Simulation summary

## TiSn2Ba3O9 (space group P4/mmm, #123)
PET-MAD-S 1.6+D3(BJ) (machine-learned potential) results
volume: 14 Å³/atom